CdMn₂ZnTe₄ (R3m) (uniaxial [112̄0] strain of +1.6%) was studied in PBE (remark: doubtful: the gap is so narrow that the bands may be inverted), where its CBM effective mass equals 0.78 m_0.

ordered Sn₀.₂Si₀.₈C (R3m) was studied in GFN1-xTB (tight binding), where its CBM effective mass equals 0.62 m_0.

Within PBE, GaAl4BN6 (P3m1) is found to have a CBM effective mass of 0.32 m_0.

Ga₂PCl (P6̄m2) was studied in vdW-DF-C09, where its CBM effective mass equals 0.72 m_0.